Cd2Hg3S3Se2 [R-3m], on the lattice of Cd2Pb3S3Se2
functional: DFT-PBEsol
density of states N(E) averaged over approximately E_F ± 0.2 eV: 0.449 states/eV per atom

U-Ni-Zn compound UNi4Zn [F-43m], +0.8% biaxial strain in the (001) plane
functional: LDA+SOC
density of states N(E) averaged over approximately E_F ± 0.2 eV: 1.222 states/eV per atom
total energy per atom referenced to zero strain: 1.303 meV atom⁻¹
average in-plane stress (tensile positive): 1.951 GPa

Co-Al compound Co3Al4 [I4/mmm]
functional: DFT-PBEsol
density of states N(E) averaged over approximately E_F ± 0.2 eV: 0.667 states/eV per atom
spin polarization near the Fermi level: -32.60 %
largest local magnetic moment (spin contribution): 0.952 Bohr magnetons
MAE per atom (> 0 for easy axis): -0.063 meV atom⁻¹
magneto-crystalline anisotropy energy (MAE) per volume (positive values favour an easy axis): -0.820 MJ/m³
orbital contribution to the magnetic moment of the most magnetic element: 0.039 Bohr magnetons

AsS2 [R-3m]
functional: rVV10
density of states N(E) averaged over approximately E_F ± 0.2 eV: 0.597 states/eV per atom

Au2NbSe (gold niobium selenide) [R-3m]
functional: DFT-PBEsol
density of states N(E) averaged over approximately E_F ± 0.2 eV: 0.652 states/eV per atom
Fermi-surface average of v_F: 3.924 10⁵ m/s
Voigt–Reuss–Hill shear modulus: 22.68 GPa
VRH Young's modulus: 64.14 GPa
C11: 160.6 GPa
C12: 87.80 GPa

TaSiP [P4/nmm]
functional: HSE12s
density of states N(E) averaged over approximately E_F ± 0.2 eV: 0.168 states/eV per atom

CoPdAs (cobalt palladium arsenide) [F-43m]
functional: DFT-PBEsol
density of states N(E) averaged over approximately E_F ± 0.2 eV: 0.821 states/eV per atom
Fermi-surface average of v_F: 3.112 10⁵ m/s
Voigt–Reuss–Hill shear modulus: 19.78 GPa
VRH Young's modulus: 57.23 GPa
total energy with respect to the P4/nmm structure: 236.8 meV atom⁻¹
polycrystalline Poisson's ratio ν (Hill average): 0.446

Si5C3 [P-4m2], at 3 GPa
functional: N12
remark: doubtful
density of states N(E) averaged over approximately E_F ± 0.2 eV: 0.262 states/eV per atom

Co-Ag compound CoAg [P3m1], on the lattice of CoCu
functional: optB88-vdW
density of states N(E) averaged over approximately E_F ± 0.2 eV: 0.628 states/eV per atom
Fermi-surface average of v_F: 4.201 10⁵ m/s
spin polarization near the Fermi level: -52.41 %
largest local magnetic moment (spin contribution): 1.450 Bohr magnetons

BaZnSb2 (barium zinc antimonide) [I4/mmm], on the lattice of BaZnBi2
functional: DFT-HSE06
density of states N(E) averaged over approximately E_F ± 0.2 eV: 0.098 states/eV per atom

BaCuSO6 [P312]
functional: PBEsol+SOC
density of states N(E) averaged over approximately E_F ± 0.2 eV: 0.518 states/eV per atom
largest local magnetic moment (spin contribution): 0.342 Bohr magnetons
maximum absolute site-resolved orbital moment m_orb: 0.021 Bohr magnetons

NbSn2Se2S4 [C2/m], -0.75% biaxial strain in the (001) plane
functional: TM
density of states N(E) averaged over approximately E_F ± 0.2 eV: 0.252 states/eV per atom

Ta-Al compound Ta3Al [P4/mmm]
functional: r2SCAN+rVV10
density of states N(E) averaged over approximately E_F ± 0.2 eV: 0.607 states/eV per atom

VPbO2 [R-3m]
functional: mBEEF
density of states N(E) averaged over approximately E_F ± 0.2 eV: 0.982 states/eV per atom
Fermi-surface average of v_F: 1.965 10⁵ m/s
spin polarization near the Fermi level: 92.67 %
largest local magnetic moment (spin contribution): 1.885 Bohr magnetons

Co4RuSi5 (cobalt ruthenium silicide) [P4/m]
functional: DFT-r2SCAN
density of states N(E) averaged over approximately E_F ± 0.2 eV: 0.611 states/eV per atom

NbAg3 [P4/nmm]
functional: r2SCAN-L
density of states N(E) averaged over approximately E_F ± 0.2 eV: 0.453 states/eV per atom

InAl2N2As [P3m1]
functional: DFT-r2SCAN
density of states N(E) averaged over approximately E_F ± 0.2 eV: 0.095 states/eV per atom

Zr3SiAs [Cmcm]
functional: MGGAC
density of states N(E) averaged over approximately E_F ± 0.2 eV: 0.624 states/eV per atom

Nb5C4N [R-3m]
functional: DFT-r2SCAN
density of states N(E) averaged over approximately E_F ± 0.2 eV: 0.372 states/eV per atom
Voigt–Reuss–Hill shear modulus: 196.8 GPa
VRH Young's modulus: 486.9 GPa
C11: 575.9 GPa
C12: 157.2 GPa
C13: 196.2 GPa

Ca-Pd-Cu-Ga compound CaPdCuGa2 [I-4m2]
functional: DFT-PBEsol
density of states N(E) averaged over approximately E_F ± 0.2 eV: 0.480 states/eV per atom

MoTa2Se3Te3 [P3m1], on the lattice of MoPt2Se3Te3
functional: rev-vdW-DF2
density of states N(E) averaged over approximately E_F ± 0.2 eV: 0.742 states/eV per atom

BaZrAs2 (barium zirconium arsenide) [P63/mmc]
functional: DFT-r2SCAN
density of states N(E) averaged over approximately E_F ± 0.2 eV: 0.153 states/eV per atom

Pd7Sb (palladium antimonide) [Fm-3m]
functional: DFT-r2SCAN
density of states N(E) averaged over approximately E_F ± 0.2 eV: 1.152 states/eV per atom

Ti3Sn2N5 (titanium tin nitride) [C2/m], -2% biaxial strain in the (010) plane
functional: DFT-PBEsol
density of states N(E) averaged over approximately E_F ± 0.2 eV: 0.440 states/eV per atom
total energy per atom referenced to zero strain: 8.840 meV atom⁻¹
average in-plane stress (tensile positive): -6.100 GPa

La-Y-Cd compound LaY4Cd5 [P4/mmm], on the lattice of LaY4In5
functional: DFT-PBEsol
density of states N(E) averaged over approximately E_F ± 0.2 eV: 1.216 states/eV per atom

CoPd2PtTe6 (cobalt palladium platinum telluride) [R-3]
functional: DFT-r2SCAN
density of states N(E) averaged over approximately E_F ± 0.2 eV: 0.466 states/eV per atom

Ni5GaP (nickel gallium phosphide) [P4/mmm], -0.8% biaxial strain in the (100) plane
functional: AM05
density of states N(E) averaged over approximately E_F ± 0.2 eV: 0.183 states/eV per atom

MnB4 (manganese boride) [Pnnm]
functional: r2SCAN+rVV10
density of states N(E) averaged over approximately E_F ± 0.2 eV: 0.112 states/eV per atom
spin polarization near the Fermi level: -21.01 %
largest local magnetic moment (spin contribution): 0.705 Bohr magnetons

Ca2Rh [I4/mcm]
functional: DFT-r2SCAN
density of states N(E) averaged over approximately E_F ± 0.2 eV: 0.551 states/eV per atom
total energy with respect to the Fm-3m structure: -102.0 meV atom⁻¹

Ti2SiSbTe2 [P-4m2]
functional: DFT (LDA)
density of states N(E) averaged over approximately E_F ± 0.2 eV: 0.411 states/eV per atom

Pd2ZrPb3 [Fmm2]
functional: HSEsol
density of states N(E) averaged over approximately E_F ± 0.2 eV: 0.380 states/eV per atom

elpasolite Cs2KVF6
functional: LDA (VWN)
density of states N(E) averaged over approximately E_F ± 0.2 eV: 0.824 states/eV per atom
spin polarization near the Fermi level: 100 %
largest local magnetic moment (spin contribution): 1.645 Bohr magnetons